Computed values

The recoil ejection of Si from the surface of a-SiO2 with OH (reconstructed) (kick along the outward normal to the Si atom and not to its ligands, which has 4 Si-O bonds to the surface or its ligands and lies 2.57 Å below the highest atom, 1.45 nm² cell at 0 K, one trajectory after a recoil of 29.8 eV, the departing fragment being the kicked atoms with any ligands that hung on them, less any that have broken away) was studied in r²SCAN molecular dynamics (remark: a learned potential made the glass), where its E_kin,n of the outgoing fragment at 54.65 fs equals 5.27 eV, its E_kin,n of the outgoing fragment at 66.2 fs equals 4.52 eV, its E_kin,n of the outgoing fragment at 78.05 fs equals 4.11 eV and its E_kin,n of the outgoing fragment at 89.71 fs equals 3.84 eV.
Within r²SCAN molecular dynamics, the recoil ejection of HfBr2 from the surface of monoclinic HfO2 (-111) slab, initially bare and then modified by exchanging O for 2 Br (5.3 per nm²) (outward-normal kick to HfBr2 (3× Hf-Br, 1× Hf-O surface bonds, Hf at −2.07 Å relative to the highest atom), 1.31 nm² cell area, 0 K, one trajectory, 12.2 eV recoil, fragment comprising the kicked atoms and ligands that remained bound to them, less any that dissociated) (remark: may be off, as the trajectory didn't conserve energy well) is found to have an E_kin,n of the outgoing fragment at 20.04 fs of 10.40 eV, an E_kin,n of the outgoing fragment at 44.04 fs of 7.03 eV, an E_kin,n of the outgoing fragment at 71.81 fs of 5.14 eV, an E_kin,n of the outgoing fragment at 101.64 fs of 3.08 eV, an E_kin,n of the outgoing fragment at 139.95 fs of 2.75 eV and an E_kin,n of the outgoing fragment at 179.47 fs of 2.71 eV.
Within r²SCAN molecular dynamics, the recoil ejection of SiI from the surface of H-terminated Si(111) (initially one H per surface Si) with 2.6 H atoms per nm² replaced by I (kick along the outward normal to the group SiI as a whole, which has 3 Si-Si bonds to the surface and whose Si lies 2.48 Å below the highest atom, 1.15 nm² cell at 0 K, one trajectory after a recoil of 29.13 eV, the departing fragment being the kicked atoms with any ligands that hung on them, less any that have broken away) is found to have an E_kin,n of the outgoing fragment at 8.78 fs of 28.24 eV, an E_kin,n of the outgoing fragment at 17.82 fs of 26.04 eV, an E_kin,n of the outgoing fragment at 27 fs of 23.74 eV, an E_kin,n of the outgoing fragment at 36.32 fs of 22.23 eV, an E_kin,n of the outgoing fragment at 45.8 fs of 21.15 eV and an E_kin,n of the outgoing fragment at 55.47 fs of 20.13 eV.
Within r²SCAN molecular dynamics, the recoil ejection of ZrF from the surface of monoclinic ZrO2 (-111) slab, initially bare and then modified by exchanging O for 2 F (10.5 per nm²) (outward-normal kick to the whole ZrF group incl. shared ligands, 3 Zr-O, 4 Zr-F and 1 F-Zr bonds to the surface, Zr 4.33 Å below the highest atom, 1.33 nm² cell, 0 K, one trajectory, 19.78 eV recoil, departing fragment = kicked atoms plus ligands that stayed on them, minus any that broke away) (remark: may be off, as the trajectory didn't conserve energy well) is found to have an E_kin,n of the outgoing fragment at 9.06 fs of 17.42 eV, an E_kin,n of the outgoing fragment at 19.05 fs of 13.51 eV, an E_kin,n of the outgoing fragment at 30.03 fs of 10.58 eV, an E_kin,n of the outgoing fragment at 41.61 fs of 8.69 eV, an E_kin,n of the outgoing fragment at 54.76 fs of 7.65 eV and an E_kin,n of the outgoing fragment at 68.85 fs of 6.89 eV.
Within r²SCAN molecular dynamics, the recoil ejection of WH from the surface of initially clean W(110) with 21.2 H atoms added per nm² (outward normal recoil on the WH moiety as a whole, bridging ligands shared with neighbours included, surface coordination 10 W-W/3 W-H/1 H-W, W 1.21 Å down from the highest atom, 0.85 nm² surface cell, 0 K, 10.95 eV, one trajectory, ejecta defined as the kicked atoms with ligands still bound, less any that have separated) is found to have an E_kin,n of the outgoing fragment at 200.99 fs of 0.31 eV and an E_kin,n of the outgoing fragment at 295.12 fs of 0.27 eV.